DFT results

Co2 Nb1 Si2 Ta1 (#115), (001)-plane biaxial strain: -0.75%
functional: PBEsol
remark: without LO-TO splitting
highest zone-center phonon: 374 cm-1

LaLuCu2O2Se2 (P4mm), -1.6% uniaxial strain along [100]
functional: r²SCAN
remark: without LO-TO splitting
highest zone-center phonon: 504 cm-1

Cd3 Se1 Te5 Zn3 (#156), under an applied pressure of 2 GPa
functional: PET-MAD-S 1.6 (machine-learned potential)
remark: without LO-TO splitting
highest zone-center phonon: 227 cm-1

Au1 B1 Ti1 (#63)
functional: PET-OMAD-S (machine-learned potential)
remark: without LO-TO splitting
highest zone-center phonon: 803 cm-1